Simulation summary

1. Mn11Pb2As6 (space group P-3m1): r²SCAN with spin-orbit coupling, self-consistent magnetic anisotropy constant K (r²SCAN, self-consistent) 10.07 MJ/m³, self-consistent r2SCAN magnetic anisotropy energy per magnetic atom 2.081 meV
2. MnCo2B4 (space group Immm): r²SCAN with spin-orbit coupling, self-consistent magnetic anisotropy constant K (r²SCAN, self-consistent) 0.39 MJ/m³, self-consistent r2SCAN magnetic anisotropy energy per magnetic atom 0.130 meV
3. Fe3C (space group P6322): r²SCAN with spin-orbit coupling, self-consistent magnetic anisotropy constant K (r²SCAN, self-consistent) 1.29 MJ/m³, self-consistent r2SCAN magnetic anisotropy energy per magnetic atom 0.110 meV
4. BaCr2ReO6 (space group P6_322): r²SCAN with spin-orbit coupling, self-consistent magnetic anisotropy constant K (r²SCAN, self-consistent) 11.38 MJ/m³, self-consistent r2SCAN magnetic anisotropy energy per magnetic atom 3.440 meV
5. La5Mn3N8 (space group P4/mmm): r²SCAN with spin-orbit coupling, self-consistent magnetic anisotropy constant K (r²SCAN, self-consistent) 0.18 MJ/m³, self-consistent r2SCAN magnetic anisotropy energy per magnetic atom 0.090 meV
6. Mn3Ir5 (space group Cmmm): r²SCAN with spin-orbit coupling, self-consistent magnetic anisotropy constant K (r²SCAN, self-consistent) 4.02 MJ/m³, self-consistent r2SCAN magnetic anisotropy energy per magnetic atom 0.922 meV
7. PuNi3-type ThFe3 (space group R-3m): r²SCAN with spin-orbit coupling, self-consistent magnetic anisotropy constant K (r²SCAN, self-consistent) 1.57 MJ/m³, self-consistent r2SCAN magnetic anisotropy energy per magnetic atom 0.214 meV
8. Ta2Fe6C (space group I4/mmm): r²SCAN with spin-orbit coupling, self-consistent magnetic anisotropy constant K (r²SCAN, self-consistent) -8.06 MJ/m³, self-consistent r2SCAN magnetic anisotropy energy per magnetic atom -0.948 meV
9. Mn7OsIr2Ga2 (space group P-4m2): r²SCAN with spin-orbit coupling, self-consistent magnetic anisotropy constant K (r²SCAN, self-consistent) 10.71 MJ/m³, self-consistent r2SCAN magnetic anisotropy energy per magnetic atom 1.586 meV
10. B2 FeCo: the calculation of magnetocrystalline anisotropy (cubic symmetry alone, to second order) magnetic anisotropy constant K (r²SCAN, self-consistent) 0.00 MJ/m³, self-consistent r2SCAN magnetic anisotropy energy per magnetic atom 0.000 meV, magnetocrystalline anisotropy field from self-consistent r2SCAN calculations 0.0 T, upper bound on (BH)_max from self-consistent r2SCAN 0 kJ/m³, κ (magnetic hardness, r2SCAN, self-consistent) 0.00
11. WFe2B4 (space group Immm): r²SCAN with spin-orbit coupling, self-consistent magnetic anisotropy constant K (r²SCAN, self-consistent) 0.70 MJ/m³, self-consistent r2SCAN magnetic anisotropy energy per magnetic atom 0.128 meV
12. ScReMn2Fe6Ge2 (space group P3m1): r²SCAN with spin-orbit coupling, self-consistent magnetic anisotropy constant K (r²SCAN, self-consistent) -2.70 MJ/m³, self-consistent r2SCAN magnetic anisotropy energy per magnetic atom -0.331 meV
13. 4H-BaMnO3 (space group P6_3/mmc): r²SCAN with spin-orbit coupling, self-consistent magnetic anisotropy constant K (r²SCAN, self-consistent) -0.14 MJ/m³, self-consistent r2SCAN magnetic anisotropy energy per magnetic atom -0.057 meV
14. MnPo2 (space group P-3m1): r²SCAN with spin-orbit coupling, self-consistent magnetic anisotropy constant K (r²SCAN, self-consistent) 15.83 MJ/m³, self-consistent r2SCAN magnetic anisotropy energy per magnetic atom 8.612 meV
15. Fe3Ni (space group P6_3/mmc): r²SCAN with spin-orbit coupling, self-consistent magnetic anisotropy constant K (r²SCAN, self-consistent) 0.21 MJ/m³, self-consistent r2SCAN magnetic anisotropy energy per magnetic atom 0.016 meV
16. NiPo (space group P4/nmm): r²SCAN with spin-orbit coupling, self-consistent magnetic anisotropy constant K (r²SCAN, self-consistent) -2.88 MJ/m³, self-consistent r2SCAN magnetic anisotropy energy per magnetic atom -0.809 meV